DFT results

* zircon-type hafnium(IV) silicate, K-for-Hf substitution: HSE zero-phonon line energy E_ZPL for capture of an electron by the defect with charge -2 5.67 eV, Franck–Condon relaxation energy on electron trapping by the -2 charge state 1.35 eV, mean phonon energy Eph for capture of an electron by the -2 charge state 81 meV, Huang–Rhys factor S (lower bound, electron capture, q = -2) 16.7, classical NMP barrier (e⁻ capture, initial charge state -2) 3.45 eV, peak emission energy Eem for electron capture at charge -2 (if radiative) 4.32 eV
* hexagonal lanthanum(III) oxide (P-3m1), Si-H pair (Si_La–H_i), charge +1, spin 1/2, about C1 symmetry, nucleus: La with 7 O at 2.34 to 2.75 Å, 6.74 Å from the atom with the most spin: DD-PBE0 on HSE06 geometries (remark: hardly checked against measurements for such a metal; this charge is never the stable one; probably depends on the cell's size; the orbital term is left out, and may be large; the isotropic part lacks core polarization) A_iso(¹³⁹La) 24.7 MHz, b(¹³⁹La) (A∥ = a_iso + 2b) -0.38 MHz
* wurtzite aluminium nitride (P6_3mc), Na-for-Al substitution, μ_tot(q = +2) = 2 μB, μ_tot(q = +1) = 3 μB: DD-r²SCAN (remark: the spin is unsure; may be a broken-symmetry spin state) (2+/+) charge transition level above the VBM 0.65 eV, (2+/+) charge transition level below the CBM 6.00 eV
* amorphous multicomponent oxide with In, Ga and Zn cations in a mole ratio of 3:2:1, In atom (bonded to 5 O; 3.59 Å from the defect) at interstitial H (charge +1; as a hydroxyl; nearest metals In at 2.6 Å, In at 2.7 Å, In at 2.7 Å, Ga at 2.8 Å and In at 3.0 Å): r²SCAN (remark: not checked against measurements; a learned potential made the glass; without the cell's charged background, about 0.2 eV higher per unit of positive charge; with the core hole its sign may differ) In 1s BE shift (initial state only) vs. mean In BE of the defect-free film 0.04 eV, ΔEB(In 1s, initial state) with respect to the same site in the defect-free cell 0.09 eV
* hydroxylated α-cristobalite SiO2(101) (single silanols, 4.9 OH/nm²), reaction O-AlMeCl* + NH2 → O-AlCl(CH2)* + NH3 (hydrogen abstraction by a radical; following O-H* + AlMe2Cl → O-AlMeCl* + CH4; the grafted Al is bonded to one O and one OH of the surface), 1.63 nm² supercell: r²SCAN+rVV10 (remark: not checked against measurements) reaction energy from separated reactants to separated products -0.34 eV, energy of the adsorbed products relative to the separated reactants, prior to desorption -0.45 eV, energy required to desorb the gaseous product 0.11 eV
* reaction Hf(CH3)Cp2* → Hf(CH3)(Cp)* + (Cp)* on Hf/N-terminated HfN(100): RPBE//rev-vdW-DF2 (remark: this method puts whole depositions too far uphill) ΔE_rxn (species adsorbed separately) -0.89 eV
* RhCp adsorbed on Si-terminated MnP-type RhSi(011) (axes b < a < c) precovered with 15.2 Si per nm², surface cell area 1.58 nm²: optB88-vdW//rev-vdW-DF2 (remark: the same calculation in rev-vdW-DF2 missed its lab check on clean surfaces) formation energy relative to Rh(s), CH4(g) and H2(g) 4.30 eV, adsorption energy relative to that on the clean surface (positive = destabilized) -0.15 eV
* zincblende aluminium arsenide, Be-O pair (Be_Al–O_As), charge 0, C3v symmetry, local vibrational mode: the highest of 7, 2-fold degenerate: r²SCAN harmonic vibrational frequency 555 cm⁻¹, ω_harm (64-site cell, 1 k-point) 562 cm⁻¹
* reaction Mo((CH3)3CN)Cl2* → Mo((CH3)3CN)Cl* + Cl* on Mo(110): optB88-vdW//rev-vdW-DF2 (remark: the same calculation in rev-vdW-DF2 missed its lab check; a bond is so stretched that an adsorbate may be little more than its pieces; no saddle, as the path falls straight to the products; the top lies below the separated reactants or products) energy of the highest point on the proposed path relative to the adsorbed reactant -0.07 eV
* a Ge dangling bond (backed by three Ge) with added OH near the interface of Al2O3 on Ge(001), 0.3 Å into the Ge from interface 1, the upper (001) face of Ge against Al2O3: HISS (remark: one site in one model; shallow levels aren't counted; a lower structure may be missing; the passivant also bonds to other atoms; includes a wider rearrangement of the stack) most stable charge state over the full Ge bandgap 0.00 e
* ligand-exchange channel of the gas-phase IrH(CO)4 + SiH3N(CH3)2 reaction leading to Ir(N(CH3)2)(CO)4 + SiH4: ωB97M-V//ωB97X-D3(BJ) (remark: not checked against measurements) reaction enthalpy ΔHr (298 K) 147.3 kJ/mol, reaction free energy ΔG at 100 °C and 1 bar 160.6 kJ/mol, reaction free energy ΔG at 200 °C and 1 bar 164.4 kJ/mol, reaction free energy ΔG at 300 °C and 1 bar 168.3 kJ/mol, reaction free energy ΔG at 400 °C and 1 bar 172.2 kJ/mol
* cubic PtAl (P2_13), rearranged defect that replaces one Al with N: r²SCAN (remark: not checked against measurements) formation energy relative to that of interstitial N next to a vacancy of Al -0.37 eV
* reaction Ni(CO)4* → Ni(CO)3* + CO* on Ni-terminated δ-Ni2Si(100) (axes b < a < c) precovered with 22.9 Ni per nm², surface cell area 1.05 nm²: r²SCAN+rVV10//rev-vdW-DF2 (remark: the same calculation in rev-vdW-DF2 missed its lab check on clean surfaces' barriers; may include the slab's own magnetism; it may split as it lands; the top lies below the separated reactants or products) transition-state energy relative to the adsorbed reactant -0.01 eV
* cubic scandium trialuminide (Pm-3m), L1_2 structure, at 8 GPa hydrostatic pressure, shear on (111) along [11-2], other stresses relaxed, stress and strain measured from the pressurized state: r²SCAN strain along the plane normal under 1.4% shear 0.0 %, strain along the plane normal under 3.5% shear 0.1 %, strain along the plane normal under 7% shear 0.4 %, strain along the plane normal under 10.5% shear 0.9 %, strain along the plane normal under 14% shear 1.7 %, strain along the plane normal under 17.5% shear 2.5 %
* water-solvated [ReO3(H2PO4)(H2O)2] complex, octahedral, singlet, ligand bound by 1 phosphoryl O, protonated at phosphoryl O ×2; ligand, in any protonation state: phosphate: B3LYP-D4/C-PCM with 12 explicit outer waters average Re–O(phosphoryl) bond length 2.045 angstrom, average rhenium–oxo bond length 1.722 angstrom, average Re–O distance to the coordinated water molecules 2.217 angstrom, number of solute–outer water hydrogen bonds with the solute as donor 4, count of accepted hydrogen bonds from outer-sphere water 5
* slab model of the antipolar orthorhombic Pbca Hf0.5Zr0.5O2 (011) surface (free-standing, 8 cation layers), indexing cell: 10.0 × 5.2 × 5.1 Å, cation order: alternating Hf/Zr planes, H2O coverage: 6 per 73 Å² cell on each face: r²SCAN+rVV10 (remark: not checked against measurements; some molecules are loosely bound and turn easily; sensitive to the arrangement of H) mean Bader charge of H2O bound to no cations (at the face with the higher vacuum level) -0.01 e, average bond length of H2O bonded to 1 cation on the surface with the higher vacuum level 2.30 angstrom, average Bader charge of H2O bonded to 1 cation on the surface with the higher vacuum level 0.01 e
* orthorhombic titanium disilicide (Cmcm), Ta impurity, chemical potentials bounded by the elemental phases or spontaneous vacancy formation, competing compounds not considered: optB86b-vdW on r²SCAN geometries (remark: the same calculation in r2SCAN missed its lab check; this route is in doubt) activation energy for Ti-vacancy-mediated diffusion at equilibrium under Ti-rich conditions, referenced to the most stable site 8.34 eV, equilibrium activation energy for diffusion by the Ti vacancy mechanism, relative to its most stable site (Si-rich limit) 6.26 eV
* cubic carborundum (F-43m), Nb_Si at the perfect screw dislocation, Burgers vector 1/2⟨110⟩, line along ⟨110⟩, core structure: glide set, reconstructed with a double period, one defect per 12.3 Å of line: HSE06 on r²SCAN geometries (remark: the same calculation in r2SCAN missed its lab check in Si) segregation energy to the dislocation with EF at VBM + 0.49 eV, sign chosen so that positive means attraction 1.25 eV, segregation energy to the dislocation with EF at VBM + 2.23 eV, sign chosen so that positive means attraction 1.82 eV
* amorphous Ga-Zn mixed oxide with a molar Ga-to-Zn ratio of 1:1, O atom (neighbours Zn at 1.88 Å (which has 4 O), Zn at 1.96 Å (4 O), Zn at 1.97 Å (4 O), Zn at 2.04 Å (3 O); 3.03 Å from the defect) at interstitial H (charge -1; as H on metal; nearest metals Zn at 1.6 Å, Ga at 2.1 Å, Ga at 2.4 Å, Zn at 3.0 Å and Zn at 3.1 Å): HSE06 on r²SCAN geometries (remark: such values missed their lab check; a learned potential made the glass; usually not the lowest form at this charge) ¹⁷O quadrupole coupling constant (C_Q) -1.79 MHz, electric-field-gradient (EFG) asymmetry η 0.59
* h-boron nitride (P6_3/mmc), Si-for-B substitution, at the measured lattice, charge 0, spin 1/2, about C3v symmetry, nucleus: Si with 3 N at 1.69 Å, part of the defect and with the most spin: r²SCAN on HSE06 geometries (remark: the isotropic part lacks core polarization) ²⁹Si Fermi contact term -833 MHz, anisotropic ²⁹Si hyperfine constant b (A∥ = a + 2b) -61.4 MHz
* the gas-phase protolysis TaCl5 + HBr → TaBrCl4 + HCl: PW6B95-D3(BJ)//ωB97X-D3(BJ) (remark: the same calculation in ωB97M-V missed its lab check on transition metals' reaction enthalpies) reaction enthalpy ΔHr (298 K) 0.8 kJ/mol
* MoO(OH)Cl2* on tetragonal MoSi2(110) (Mo/Si termination): rev-vdW-DF2 q_Bader(ads) -1.32 e, adsorbate-induced work function change, one adsorbate per 1.25 nm² 0.25 eV, largest harmonic frequency of the adsorbed species 3669 cm⁻¹
* amorphous In2O3, In atom (with a share of the trapped electrons; neighbours O at 2.07, 2.15 and 2.27 Å; nearest metal In at 2.75 Å; 3.99 Å from the defect) at interstitial H (charge -1; as a hydroxyl; nearest metals In at 2.6 Å, In at 2.7 Å, In at 2.7 Å, In at 2.9 Å and In at 2.9 Å): r²SCAN ΔSCF (remark: not checked against measurements; a learned potential made the glass; metals trap two of the electrons, and in HSE06 such forms are almost never as stable as charge +1; includes a lasting rearrangement of the glass; without the cell's charged background, about 0.2 eV higher per unit of positive charge) XPS chemical shift ΔEb of the In 3d level relative to its mean in the defect-free film -0.10 eV
* amorphous InGaZnO4, O atom (bonded to 2 In and 2 Zn; 2.59 Å from the defect) at an O vacancy holding one H (charge -1; as H on metal; the missing O was bonded to 1 In, 1 Ga and 1 Zn; nearest metals Ga at 1.7 Å, Zn at 1.7 Å, In at 2.4 Å, Ga at 2.6 Å and In at 2.9 Å): r²SCAN (remark: not checked against measurements; a learned potential made the glass; it may ionize in a larger cell; metals trap two of the electrons, and in HSE06 such forms are almost never as stable as charge +1; without the cell's charged background, about 0.2 eV higher per unit of positive charge; with the core hole its sign may differ) O 1s BE shift (initial state only) vs. mean O BE of the defect-free film 0.28 eV, ΔEB(O 1s, initial state) with respect to the same site in the defect-free cell -0.22 eV